Computed values

At the TASK level, Ba2AlTaO6 [Fm-3m] shows a theoretical E_gap of 4.70 eV.